At the r2SCAN+rVV10 level, PmGdO2I2 [P4mm] shows a net magnetic moment excluding Pm 4f moments of 0.00 μB per formula unit.
According to r2SCAN+rVV10, Rb3CePm2Se6 [No. 12] has a net magnetic moment excluding Pm 4f moments of 1 μB per formula unit and a magnetisation without the promethium 4f contribution of 0.030 T.
According to r2SCAN, PmGd2N3 [P-3m1] (remark: 4f levels left out) has a net magnetic moment excluding Pm 4f moments of 14 μB per formula unit, a magnetisation without the promethium 4f contribution of 1.72 T and a P(EF) in % without the 4f magnetic moments on Pm of 100.